Simulation summary

At the r2SCAN with HSE06 band edges level, Sr on Pt's site in Sr8PtSi2O14 (C2) (remark: further charges may be stable) shows a FWHM at 300 K of the luminescence from electron capture by a centre of charge -1 of 0.71 eV.
According to r2SCAN with HSE06 band edges, a Ni dopant on a Ti site in cubic strontium titanium oxide (remark: further charges may be stable; The perfect crystal gains by a distortion that a defect or a carrier set off in another calculation, so it is probably unstable at 0 K, and these numbers are for the undistorted form) has a FWHM at 300 K of the luminescence from electron capture by a centre of charge -1 of 0.70 eV.
According to r2SCAN with HSE06 band edges, an O dopant on a N site in orthorhombic Mg2VN3 (Cmc2_1) (on the 8b lattice site at 0.15, 0.18, 0.58) (remark: further charges may be stable) has a free-to-bound emission linewidth at 300 K (hole capture in charge state 0) of 0.53 eV.
At the r2SCAN with HSE06 band edges level, a Ga interstitial in orthorhombic GaVO4 (gallium orthovanadate) (Cmcm) shows a free-to-bound emission linewidth at 300 K (hole capture in charge state +1) of 0.58 eV.
At the DD-RSH-CAM level, a Zr dopant on an Y site in CaFe2O4-type strontium yttrate (4c site (0.08, 0.25, 0.89)) (remark: further charges may be stable) shows a free-to-bound emission linewidth at 300 K (hole capture in charge state 0) of 0.73 eV.
At the r2SCAN with HSE06 band edges level, a F dopant on an O site in M-type holmium orthotantalate (8f (0.16, 0.29, 0.66)) shows a free-to-bound emission linewidth at 300 K (hole capture in charge state 0) of 0.68 eV.
At the r2SCAN+rVV10 with HSE06 band edges level, Pd on the Ge site in monoclinic PdGeS3 (C2/m) shows a free-to-bound emission linewidth at 300 K (hole capture in charge state -1) of 0.25 eV.
According to r2SCAN+rVV10 with HSE06 band edges, a N dopant on a S site in orthorhombic InSbS3 (Pnma) (4c site (0.31, 0.25, 0.21)) has a FWHM at 300 K of the luminescence from electron capture by a centre of charge 0 of 0.39 eV.
At the r2SCAN with HSE06 band edges level, Cl on S's site in KNbS2 (P63/mmc) shows a free-to-bound emission linewidth at 300 K (hole capture in charge state 0) of 0.28 eV.
At the r2SCAN with HSE06 band edges level, a Ca interstitial in orthorhombic Ca2ZrO4 (Pbam) (remark: further charges may be stable) shows a free-to-bound emission linewidth at 300 K (hole capture in charge state +1) of 0.61 eV.
At the r2SCAN+rVV10 with HSE06 band edges level, I vacancy in TaI2Cl2 (Immm) (site 4j at 0.5 0 0.19) (remark: further charges may be stable) shows a free-to-bound emission linewidth at 300 K (hole capture in charge state 0) of 0.23 eV.
At the r2SCAN with HSE06 band edges level, an O interstitial in Ruddlesden–Popper Ba3Zr2O7 (remark: further charges may be stable) shows a FWHM at 300 K of the luminescence from electron capture by a centre of charge -1 of 0.71 eV.
According to r2SCAN with HSE06 band edges, a vacancy on the K sublattice in orthorhombic K2TiO3 (potassium metatitanate) (Cmcm) (remark: further charges may be stable) has a FWHM at 300 K of the luminescence from electron capture by a centre of charge 0 of 0.66 eV.
At the r2SCAN with HSE06 band edges level, As at an interstitial site in zinc-blende GeSi shows a free-to-bound emission linewidth at 300 K (hole capture in charge state -1) of 0.17 eV.
At the r2SCAN with HSE06 band edges level, a K dopant on a Ba site in rhombohedral BaSnF6 (barium hexafluorostannate) (R-3) (remark: further charges may be stable) shows a FWHM at 300 K of the luminescence from electron capture by a centre of charge 0 of 1.00 eV.
According to r2SCAN with HSE06 band edges, Yb on Mg's site in orthorhombic MgSiN2 (Pna21) has a FWHM at 300 K of the luminescence from electron capture by a centre of charge +1 of 0.53 eV.
At the r2SCAN with HSE06 band edges level, a F dopant on an O site in monoclinic SrTiSiO5 (C2/c) (atomic position 4e: 0, 0.06, 0.25) (remark: further charges may be stable; Its formation energy is below zero at every Fermi level, so either the crystal takes up this defect in bulk, or a competing phase that would limit it isn't listed) shows a free-to-bound emission linewidth at 300 K (hole capture in charge state 0) of 0.74 eV.
According to r2SCAN with HSE06 band edges, a Li dopant on a Sr site in monoclinic SrGa2O4 (strontium gallate) (P2_1/c) (atomic position 4e: 0.46, 0.74, 0.15) has a FWHM at 300 K of the luminescence from electron capture by a centre of charge 0 of 0.77 eV.
According to r2SCAN with HSE06 band edges, a vacancy on the O sublattice in orthorhombic SrSnO3 (strontium tin oxide) (Imma) (at (x, y, z) = (0.25, 0.04, 0.25), Wyckoff 8g) (remark: further charges may be stable; The perfect crystal gains by a distortion that a defect or a carrier set off in another calculation, so it is probably unstable at 0 K, and these numbers are for the undistorted form) has a free-to-bound emission linewidth at 300 K (hole capture in charge state +1) of 0.63 eV.
According to r2SCAN with HSE06 band edges, Li on Mg's site in Mg6GeO8 (Fm-3m) (remark: further charges may be stable) has a FWHM at 300 K of the luminescence from electron capture by a centre of charge 0 of 0.77 eV.
At the r2SCAN with HSE06 band edges level, a F dopant on an O site in wolframite-type magnesium molybdate (at (x, y, z) = (0.28, 0.39, 0.06), Wyckoff 4g) (remark: further charges may be stable) shows a free-to-bound emission linewidth at 300 K (hole capture in charge state 0) of 0.65 eV.
According to DD-RSH-CAM, Si on N's site in β-Si3N4 (P63/m) (site 2c at 1/3 2/3 0.25) (remark: further charges may be stable) has a free-to-bound emission linewidth at 300 K (hole capture in charge state -1) of 0.64 eV.
At the r2SCAN+rVV10 with HSE06 band edges level, a vacancy on the Ge sublattice in tetragonal AgInGeTe4 (I-4) (remark: further charges may be stable) shows a free-to-bound emission linewidth at 300 K (hole capture in charge state -1) of 0.28 eV.
At the r2SCAN with HSE06 band edges level, a N dopant on a S site in monoclinic Ca5SeS4 (C2/m) (4i site at (0.2, 0, 0.3)) shows a FWHM at 300 K of the luminescence from electron capture by a centre of charge 0 of 0.49 eV.